hydrogen at the asymmetric Σ75 (3 -4 0)/(2 -11 10) grain boundary with 52.2° misorientation in body-centered cubic molybdenum, lowest-energy solute arrangement identified, 5.37 per nm² by r²SCAN (remark: a lower structure may exist) => minimum H-Mo distance 1.88 angstrom, average Bader charge of the H solute atoms -0.48 e, average Voronoi volume of the H solute atoms 10.4 Å^3